ωB97X-D3(BJ) predicts that the ligand-exchange pathway from MoO<sub>2</sub>Cl<sub>2</sub> + GeH<sub>4</sub> to MoH(O)<sub>2</sub>Cl + GeH<sub>3</sub>Cl in the gas phase has a distance between the Mo and Cl atoms of the reacting bond in the first reactant of 2.24 Å, a Mayer bond order in reactant 1 of the Mo–Cl bond involved in the reaction of 1.00, a Hirshfeld charge q_Mo in reactant 1 of 0.89 e, a r(Ge-H) for the reacting bond of reactant 2 of 1.53 Å, a Mayer bond order in reactant 2 of the Ge–H bond involved in the reaction of 0.96 and a q(Ge) (Hirshfeld, second reactant) of 0.24 e.
ωB97X-D3(BJ) predicts that the gas-phase protolysis MoH2(EtCp)2 + HCl → MoH(EtCp)2Cl + H2 has a length of the newly formed Mo–Cl bond in the first product of 2.46 Å, a Mayer bond order of the new Mo-Cl bond in the first product of 0.81, a partial atomic charge (Hirshfeld) on Mo in product 1 of 0.43 e, a length of the hydrogen–hydrogen bond formed in the second reaction product of 0.76 Å and a Mayer bond order of the new H-H bond in the second product of 1.00.
ωB97X-D3(BJ) predicts that the gas-phase formation of Mo(PH<sub>2</sub>)Cl<sub>4</sub> and HCl from MoCl<sub>5</sub> and PH<sub>3</sub> by protonolysis has a distance between the Mo and Cl atoms of the reacting bond in the first reactant of 2.28 Å, a Mayer bond order in reactant 1 of the Mo–Cl bond involved in the reaction of 1.13, a Hirshfeld charge q_Mo in reactant 1 of 0.65 e, a r(H-P) for the reacting bond of reactant 2 of 1.42 Å and a Mayer bond order in reactant 2 of the H–P bond involved in the reaction of 0.98.
ωB97X-D3(BJ) predicts that the gas-phase protonolysis TS for MoOCl<sub>3</sub>I + HI → MoOCl<sub>2</sub>I<sub>2</sub> + HCl (singlet PES) has a length of the Mo-Cl bond being cleaved of 2.54 Å, a Mo-Cl Mayer bond order (breaking bond) of 0.72, a length of the H-I bond being cleaved of 1.70 Å, a H-I Mayer bond order (breaking bond) of 0.73, a r(Mo–I) for the bond being formed of 2.98 Å and a Mayer bond order of the incipient Mo···I bond of 0.57.
ωB97X-D3(BJ) predicts that the gas-phase protonolysis TS for MoCl<sub>4</sub> + PH<sub>3</sub> → Mo(PH<sub>2</sub>)Cl<sub>3</sub> + HCl (along the triplet reaction coordinate) has a length of the Mo-Cl bond being cleaved of 2.62 Å, a Mo-Cl Mayer bond order (breaking bond) of 0.53, a length of the H-P bond being cleaved of 1.70 Å, a H-P Mayer bond order (breaking bond) of 0.45, a r(Mo–P) for the bond being formed of 2.44 Å and a Mayer bond order of the incipient Mo···P bond of 0.96.
ωB97X-D3(BJ) gives the gas-phase formation of MoH<sub>2</sub>(O)<sub>2</sub> and HCl from MoH(O)<sub>2</sub>Cl and H<sub>2</sub> by protonolysis a distance between the Mo and Cl atoms of the reacting bond in the first reactant of 2.24 Å, a Mayer bond order in reactant 1 of the Mo–Cl bond involved in the reaction of 1.00, a Hirshfeld charge q_Mo in reactant 1 of 0.86 e, a length of the reacting H–H bond in the second reactant of 0.76 Å and a Mayer bond order for the H-H bond of the second reactant that undergoes reaction of 1.00.
ωB97X-D3(BJ) gives the ligand-exchange pathway from MoOCl<sub>4</sub> + In(CH<sub>3</sub>)<sub>3</sub> to MoO(CH<sub>3</sub>)Cl<sub>3</sub> + In(CH<sub>3</sub>)<sub>2</sub>Cl in the gas phase a distance between the Mo and Cl atoms of the reacting bond in the first reactant of 2.27 Å, a Mayer bond order in reactant 1 of the Mo–Cl bond involved in the reaction of 1.09, a Hirshfeld charge q_Mo in reactant 1 of 0.82 e, a r(In-C) for the reacting bond of reactant 2 of 2.15 Å, a Mayer bond order in reactant 2 of the In–C bond involved in the reaction of 1.03 and a q(In) (Hirshfeld, second reactant) of 0.60 e.
ωB97X-D3(BJ) gives the ligand-exchange pathway from MoF<sub>5</sub> + TiCl<sub>4</sub> to MoClF<sub>4</sub> + TiCl<sub>3</sub>F in the gas phase a length of the newly formed Mo–Cl bond in the first product of 2.21 Å, a Mayer bond order of the new Mo-Cl bond in the first product of 1.17, a partial atomic charge (Hirshfeld) on Mo in product 1 of 0.98 e, a d(Ti–F) of the new bond in the second product of 1.73 Å, a Mayer bond order of the new Ti-F bond in the second product of 1.03 and a q<sub>Hirshfeld</sub>(Ti) in product 2 of 0.52 e.